DFT results

Sr4Pd4Au4As4Bi3Sb (I4mm)
functional: r2SCAN+SOC
remark: doubtful: it includes the strain energy of another functional's geometry
energy of formation: -0.6 eV/atom

Lu2Si2O7 (C2/m), Rh substituting for Lu, 1 in 6
functional: mBEEF
remark: doubtful: it includes the strain energy of another functional's geometry
substitution energy: 8.6 eV

Ta3ZnC2 (P6_3/mmc, no. 194), Zr dopant on a Ta site (6-fold site), 1 of 24 replaced
functional: r2SCAN+SOC
density of states within about 0.4 eV of the Fermi level: 0.366 states/eV per atom

(10-10) CdCo2F6 surface (P-31m, no. 162), 4.5-Å-thick slab
functional: HSEsol
ionization energy: 7.2 eV

CaC12 (P6/mmm)
functional: vdW-DF-C09
density of states within about 0.4 eV of the Fermi level: 0.167 states/eV per atom

Y3Al2 (P4/mbm, no. 127), neutral Y vacancy defect (4-fold site), 30-atom supercell
functional: HSE
density of states within about 0.4 eV of the Fermi level: 0.800 states/eV per atom

BeZnS2 (Pmn21), (010) surface, 14.5 Å film
functional: GGA-PBEsol
surface energy: 0.6 J/m2

Ca8As5S (I-4, no. 82), neutral Ca vacancy defect (site 1 of 2), 28-atom supercell, referenced to the pure elements
functional: GGA-PBEsol
remark: doubtful: this method may have relaxed the cell to another structure than the given one
defect formation energy: 3.3 eV

IrAsTe (Pmn2_1, no. 31)
functional: HSE
calculated smallest direct gap: 1.871 eV
hole mass (harmonic mean over directions): 0.258 m_e

(100) HfMoGe surface (Pnma, no. 62), 13.9-Å-thick slab
functional: vdW-DF2
density of states within about 0.2 eV of the Fermi level: 0.544 states/eV per atom

theta-Al2Cu (I4/mcm, no. 140), Li dopant on an Al site, with 25% lithium
functional: GGA-PBEsol
density of states within about 0.4 eV of the Fermi level: 0.293 states/eV per atom

W2NiP3 (C2/m), (100) surface, 12.1 Å film
functional: r²SCAN
work function: 4.6 eV

(100) V3Ru4Ni surface (I4/mmm, no. 139), 6.3-Å-thick slab
functional: GGA-PBEsol
density of states within about 0.2 eV of the Fermi level: 1.186 states/eV per atom

ZnCdHgS3 (Cc, no. 9)
functional: HSE
elastic Debye temperature: 235.0 K

Cu2AlGaO4 (Imm2, no. 44)
functional: LAK
remark: doubtful: it includes the strain energy of another functional's geometry
energy of mixing from CuAlO2 and CuGaO2 in the P63/mmc structure: 10.15 meV/atom

Rb2VF2Br4 (I4/mmm), (100) surface, 11.2 Å film
functional: MACE-MPA-0 (machine-learned potential)
surface energy: 0.1 J/m2